Simulation summary

Crystal, Symmetry, System, Theory, Remark, Result
InAl2P3, Cc, -, GGA-PBEsol, -, calculated E_gap 1.52 eV
barium scandium niobium oxide Ba₃Sc₂NbO₉, "P-3m1, No. 164", "neutral Ba vacancy (site 2 of 2), 30-atom cell, chemical potentials of the pure elements", HSE, doubtful: it includes the strain energy of another functional's geometry, E_form 10.84 eV
chromium gallium fluoride CrGaF₄, "C2/c, No. 15", "Zn dopant on a Ga site, 1 out of 6", r²SCAN+rVV10, -, total spin moment m_s of the cell 19 μ_B; maximum site-projected spin moment 2.845 μ_B
zirconium titanium silicide Zr₂Ti₃Si₄, "P2₁/c, No. 14", "(010) surface plane, thickness t = 6.8 Å", HSE, -, vacuum work function 3.15 eV